| Compound | Space group | Method | Remark | Result | lab value |
|---|---|---|---|---|---|
| HgCd2Se3 | Cc | r2SCAN+rVV10 and r2SCAN | signs depend on the cell's orientation | piezoelectric strain coefficient d31 3.6 pC/N; piezoelectric strain coefficient d32 3.8 pC/N; piezoelectric strain coefficient d33 -7.4 pC/N; piezoelectric strain coefficient d35 -0.2 pC/N | - |
| SrLaAl3O7 | Cmm2 | r2SCAN | signs depend on the cell's orientation | piezoelectric strain coefficient d15 7.6 pC/N; piezoelectric strain coefficient d24 -9.9 pC/N; piezoelectric strain coefficient d31 0.4 pC/N; piezoelectric strain coefficient d32 -0.2 pC/N; piezoelectric strain coefficient d33 0.7 pC/N | - |
| berlinite (AlPO4) | P3121 | r2SCAN | signs depend on the cell's orientation | piezoelectric strain coefficient d11 3.1 pC/N; piezoelectric strain coefficient d14 -1.1 pC/N | piezoelectric coefficient d14 1.5 pC/N (sign undetermined) |
| CdGaSbSe | R3m | r2SCAN+rVV10 and r2SCAN | signs depend on the cell's orientation | piezoelectric strain coefficient d15 -0.4 pC/N; piezoelectric strain coefficient d22 -0.3 pC/N; piezoelectric strain coefficient d31 0.1 pC/N; piezoelectric strain coefficient d33 -0.8 pC/N | - |
| BaBi3Fe3TiO12 | R3 | r2SCAN+U and HSE06 | signs depend on the cell's orientation | piezoelectric strain coefficient d11 -3.0 pC/N; piezoelectric strain coefficient d14 -0.2 pC/N; piezoelectric strain coefficient d15 -133 pC/N; piezoelectric strain coefficient d22 30.0 pC/N; piezoelectric strain coefficient d31 -4.8 pC/N; piezoelectric strain coefficient d33 -19.1 pC/N | - |
| Ca3GeS4 | Pmm2 | r2SCAN | signs depend on the cell's orientation | piezoelectric strain coefficient d15 31.2 pC/N; piezoelectric strain coefficient d24 15.5 pC/N; piezoelectric strain coefficient d31 -2.8 pC/N; piezoelectric strain coefficient d32 1.1 pC/N; piezoelectric strain coefficient d33 4.4 pC/N | - |
| CaGa2O4 | Pna21 | r2SCAN | signs depend on the cell's orientation | piezoelectric strain coefficient d15 10.6 pC/N; piezoelectric strain coefficient d24 7.2 pC/N; piezoelectric strain coefficient d31 -2.4 pC/N; piezoelectric strain coefficient d32 1.0 pC/N; piezoelectric strain coefficient d33 5.4 pC/N | - |
| Ba2SnOF6 | Cc | r2SCAN | signs depend on the cell's orientation | piezoelectric strain coefficient d31 -1.0 pC/N; piezoelectric strain coefficient d32 -1.2 pC/N; piezoelectric strain coefficient d33 0.6 pC/N; piezoelectric strain coefficient d35 -2.8 pC/N | - |
| La2Mo2O9 | P1 | r2SCAN | signs depend on the cell's orientation | piezoelectric strain coefficient d31 -4.8 pC/N; piezoelectric strain coefficient d32 2.6 pC/N; piezoelectric strain coefficient d33 6.2 pC/N; piezoelectric strain coefficient d34 -0.6 pC/N; piezoelectric strain coefficient d35 -5.3 pC/N; piezoelectric strain coefficient d36 4.0 pC/N | - |
| Ta2O5 | Cm | r2SCAN | signs depend on the cell's orientation | piezoelectric strain coefficient d31 -2.2 pC/N; piezoelectric strain coefficient d32 6.3 pC/N; piezoelectric strain coefficient d33 -5.4 pC/N; piezoelectric strain coefficient d35 -0.8 pC/N | - |
| Mg2InMoO6 | P1 | r2SCAN+U and HSE06 | signs depend on the cell's orientation | piezoelectric strain coefficient d21 -3.8 pC/N; piezoelectric strain coefficient d22 3.1 pC/N; piezoelectric strain coefficient d23 -0.3 pC/N; piezoelectric strain coefficient d24 6.9 pC/N; piezoelectric strain coefficient d25 -4.3 pC/N; piezoelectric strain coefficient d26 5.8 pC/N | - |
| Mg2TeS | P3m1 | r2SCAN+rVV10 and r2SCAN | signs depend on the cell's orientation | piezoelectric strain coefficient d15 11.6 pC/N; piezoelectric strain coefficient d22 -4.3 pC/N; piezoelectric strain coefficient d31 5.0 pC/N; piezoelectric strain coefficient d33 -12.2 pC/N | - |
| BiMg2GaO6 | R3 | r2SCAN | signs depend on the cell's orientation | piezoelectric strain coefficient d11 -0.4 pC/N; piezoelectric strain coefficient d14 -0.1 pC/N; piezoelectric strain coefficient d15 -4.9 pC/N; piezoelectric strain coefficient d22 -1.4 pC/N; piezoelectric strain coefficient d31 0.4 pC/N; piezoelectric strain coefficient d33 -0.2 pC/N | - |
| KLaGeSe4 | P21 | r2SCAN+rVV10 and r2SCAN | signs depend on the cell's orientation | piezoelectric strain coefficient d14 0.6 pC/N; piezoelectric strain coefficient d16 -1.1 pC/N; piezoelectric strain coefficient d21 0.9 pC/N; piezoelectric strain coefficient d22 12.2 pC/N; piezoelectric strain coefficient d23 -6.1 pC/N; piezoelectric strain coefficient d25 0.6 pC/N | - |
| Mg2InIrO6 | R3 | r2SCAN and HSE06 | signs depend on the cell's orientation | piezoelectric strain coefficient d11 -2.3 pC/N; piezoelectric strain coefficient d14 0.0 pC/N; piezoelectric strain coefficient d15 3.0 pC/N; piezoelectric strain coefficient d22 1.2 pC/N; piezoelectric strain coefficient d31 -0.6 pC/N; piezoelectric strain coefficient d33 0.0 pC/N | - |
| Zn2MoO4(SeO3) | P21 | r2SCAN | signs depend on the cell's orientation | piezoelectric strain coefficient d14 4.0 pC/N; piezoelectric strain coefficient d16 0.2 pC/N; piezoelectric strain coefficient d21 2.6 pC/N; piezoelectric strain coefficient d22 -10.2 pC/N; piezoelectric strain coefficient d23 1.4 pC/N; piezoelectric strain coefficient d25 3.7 pC/N | - |
| Ag2BiAlS4 | Pmn21 | r2SCAN | signs depend on the cell's orientation | piezoelectric strain coefficient d15 13.5 pC/N; piezoelectric strain coefficient d24 -26.7 pC/N; piezoelectric strain coefficient d31 -2.8 pC/N; piezoelectric strain coefficient d32 -6.1 pC/N; piezoelectric strain coefficient d33 11.7 pC/N | - |
| GaSiAsSe | P3m1 | r2SCAN+rVV10 and r2SCAN | signs depend on the cell's orientation | piezoelectric strain coefficient d15 4.3 pC/N; piezoelectric strain coefficient d22 0.0 pC/N; piezoelectric strain coefficient d31 0.5 pC/N; piezoelectric strain coefficient d33 -0.7 pC/N | - |
| Li4Be3(PO4)3Br | P-43n | r2SCAN | signs depend on the cell's orientation | piezoelectric strain coefficient d14 2.0 pC/N | - |
| ZnInON | Pmc21 | r2SCAN | signs depend on the cell's orientation | piezoelectric strain coefficient d15 -8.9 pC/N; piezoelectric strain coefficient d24 -14.8 pC/N; piezoelectric strain coefficient d31 -4.1 pC/N; piezoelectric strain coefficient d32 -5.1 pC/N; piezoelectric strain coefficient d33 9.8 pC/N | - |
| Mg2RuO4 | P4122 | r2SCAN and PBEsol+U | signs depend on the cell's orientation | piezoelectric strain coefficient d14 0.3 pC/N | - |
| Sr2NbN3 | Cmc21 | r2SCAN | signs depend on the cell's orientation | piezoelectric strain coefficient d15 -4.4 pC/N; piezoelectric strain coefficient d24 -2.2 pC/N; piezoelectric strain coefficient d31 -6.9 pC/N; piezoelectric strain coefficient d32 -10.7 pC/N; piezoelectric strain coefficient d33 22.9 pC/N | - |
| Ag2AlSbS4 | P1 | r2SCAN | signs depend on the cell's orientation | piezoelectric strain coefficient d31 14.4 pC/N; piezoelectric strain coefficient d32 -15.4 pC/N; piezoelectric strain coefficient d33 -6.1 pC/N; piezoelectric strain coefficient d34 -19.3 pC/N; piezoelectric strain coefficient d35 -40.7 pC/N; piezoelectric strain coefficient d36 -17.8 pC/N | - |
| CuMg2TeO6 | P1 | r2SCAN and HSE06 | signs depend on the cell's orientation | piezoelectric strain coefficient d11 0.7 pC/N; piezoelectric strain coefficient d12 0.3 pC/N; piezoelectric strain coefficient d13 0.7 pC/N; piezoelectric strain coefficient d14 -4.8 pC/N; piezoelectric strain coefficient d15 0.1 pC/N; piezoelectric strain coefficient d16 -2.2 pC/N | - |